Within r2SCAN, Al on Si's site next to interstitial C in diamond cubic Si (Fd-3m) (net spin 0 μB at charge +1 and 1 μB at charge 0, in a metastable form at charge 0) (remark: it has rearranged away from the named sites; the same atoms are lower as another defect; such barriers missed their lab check, and real ones can be far lower) is found to have a Marcus capture barrier (electron capture at charge +1) of 1.24 eV, a classical capture barrier from the configuration-coordinate curves (hole capture at charge 0) of 0.59 eV and a Marcus capture barrier (hole capture at charge 0) of 0.33 eV. The N-N pair (N_{O}–N_{O}) in m-hafnium oxide (4-fold Hf-coordinated O site (mean distance 2.20 Å) and 4-fold Hf-coordinated O site (mean distance 2.20 Å), total magnetic moment 0 μB for q = 0 and 1 μB for q = -1, metastable configuration for q = 0) was studied in HISS (remark: one charge is never the lowest (negative U); a lower electronic state was found; the carrier changes its orbital on the way; such barriers missed their lab check, and real ones can be far lower), where its Marcus capture barrier (electron capture at charge 0) equals 0.00 eV.